Simulation summary

PBE run on orthorhombic WO₃ (Cmcm, no. 63), +3.6% uniaxial deformation along [001], cell otherwise fixed (remark: doubtful) finished: harmonic mean of the directional hole effective masses = 1.762 m0
AM05 run on tetragonal Ag₂Ta (I4/mmm, no. 139), 9 GPa finished: average volume per atom = 15.9 Å³ per atom